monoclinic MgAs2 (magnesium arsenide) (#14) / r2SCAN+rVV10 / bulk modulus 43 GPa
Sr2VO(AsO4)2 (Cc) / r2SCAN+U / effective mass of electrons in the [101] direction 1.2 mₑ / me* (5° from [10−1]) 39 mₑ
monoclinic C11H15N3O2 (#15) / r2SCAN+rVV10 / ΔHf -0.2 eV per atom
triclinic C2H9N4O5P (#2) / r2SCAN+rVV10 / Vzz(P) -3.53 ×10²¹ V/m² / EFG asymmetry parameter η at the P site 0.58